First-principles data

1. Al₂O₃ on (0001)-oriented Al₀.₂₅Ga₀.₇₅N, N atom (bonded to 2 Al at 1.87 to 1.89 Å and 2 Ga at 1.95 to 1.99 Å; 3.3 Å from the defect's centre; 4.1 Å into the Al0.25Ga0.75N from the interface at the Ga face (0001) of Al0.25Ga0.75N) at an N vacancy (charge -1; 4.0 Å into the Al0.25Ga0.75N from the interface at the Ga face (0001) of Al0.25Ga0.75N) in a stack: HSE06 (remark: one small model of the interface; the glass has partly ordered) intrinsic-atomic-orbital (IAO) charge of N (ground state) -0.96 e
2. coherently strained Al₀.₂₅Ga₀.₇₅N on GaN(0001), N atom (bonded to 4 Ga at 1.92 to 1.97 Å; 3.2 Å from the defect's centre; 6.1 Å into the GaN from the interface at the N face (000-1) of GaN) at an N vacancy (charge -1; 6.2 Å into the GaN from the interface at the N face (000-1) of GaN) in a stack: HSE06 (remark: one small model of the interface; the alloy is an ordered stand-in) intrinsic-atomic-orbital (IAO) charge of N (ground state) -0.85 e
3. Si₃N₄ on polar-face Al₀.₂₅Ga₀.₇₅N, N atom (bonded to 3 Si at 1.66 to 1.85 Å; 1.7 Å from the defect's centre; 3.6 Å into the amorphous Si3N4 from the interface at the N face (000-1) of Al0.25Ga0.75N) at a Si dangling bond (backed by three N) (charge +1; 4.9 Å into the amorphous Si3N4 from the interface at the N face (000-1) of Al0.25Ga0.75N) in a stack: HSE06 (remark: one small model of the interface) intrinsic-atomic-orbital (IAO) charge of N (ground state) -1.08 e
4. SiO2 on the polar faces of 4H-SiC, added N atom (bonded to 2 H at 1.01 Å and 1 C at 1.47 Å; 0.7 Å into the amorphous SiO2 from the interface at the C face (000-1) of 4H-SiC) at a C dangling bond (backed by three Si) with added NH2 (charge 0; 0.6 Å into the amorphous SiO2 from the interface at the C face (000-1) of 4H-SiC) in a stack: HSE06 (remark: one small model of the interface) intrinsic-atomic-orbital (IAO) charge of N (ground state) -0.66 e